Calculated properties

## bare CoO(100), top Co atom (originally bonded to 5 O) carrying 1 acnac (the surface has 1 H on its O atoms; acnac = 4-iminopent-2-en-2-olate), 1.42 nm² cell
r2SCAN+rVV10 results
remark: another spin state is close in energy
Co Bader charge: 1.33 e
total Bader charge of the ligands: -0.69 e
displacement of the Co atom toward the vacuum: 0.12 angstrom
smallest bond length linking the cobalt atom to the surface: 2.07 angstrom
number of remaining Co–surface bonds: 3

## silicon carbodiimide nitride (Si$_2$CN$_4$) [Aea2], $\mathrm{Co_{C}}$ defect
r²SCAN results
Q$_{Bader}$(Co), q = 0: 1.21 e
Q$_{Bader}$(Co), q = -2: 0.88 e
Q$_{Bader}$(Co), q = -3: 0.95 e